Simulation summary

[MACE-MPA-0 (machine-learned potential)] NaCu2 in No. 227: K0 = 56 GPa
[AM05] ordered Ta0.5Nb0.5C in No. 156 (remark: doubtful: it includes the strain energy of another functional's geometry): energy relative to the P-3m1 phase = -2.02 meV/atom
[MACE-MPA-0 (machine-learned potential)] SnMoO5 in No. 38, at 5 GPa: cell volume per atom = 14 Å³/atom
[DFT-r2SCAN] ordered Hf0.5Zr0.5N in No. 129: DOS near EF (about ±0.2 eV) = 0.298 states/eV per atom
[DFT (LDA)] ordered CdS0.5Se0.5 in No. 156, +0.8% biaxial strain in the (10-10) plane (remark: doubtful: the gap is so narrow that the bands may be inverted): conduction-band effective mass = 0.05 m_e
[DFT (LDA)] VSn2S5Se in No. 156, -1.6% uniaxial strain along [1-100]: net magnetic moment μ = 0.1 μ_B/atom
[PET-OMat-S (machine-learned potential)] ordered Ga0.6In0.4P0.2As0.8 in No. 160: single-crystal elastic constant C44 = 28.32 GPa
[DFT-PBE] ordered Sc0.8Ga0.2N in No. 139: K0 = 196 GPa